crystal  space group  method  magnetic moment per atom [Bohr magnetons per atom]
Cu21Ag19  P1  r2SCAN  0.0
RbY2AgS4  Cmcm  r2SCAN+rVV10  0.0